Computed values

Calculations on a NbV4Fe5(110) slab in #123 (thickness t = 4.0 Å) with MS1 (remark: doubtful: it includes the strain energy of another functional's geometry) yield a surface energy of 2.5 J/m2. With r2SCAN+D3(BJ)+SOC, we obtain for a La-on-Hf substitution (site 1 of 2) in Hf2ZrTaS8 in #10 (1-in-4 replacement) a density of states within about 0.4 eV of the Fermi level of 0.354 states/eV per atom. With HISS, we obtain for a Cd3ZnS3Se(010) slab in #8 (thickness t = 4.1 Å) a calculated smallest direct gap of 3.814 eV. With DFT-HSE06, we obtain for LuYO4 in #8 a shortest distance between two atoms of 1.444 Å.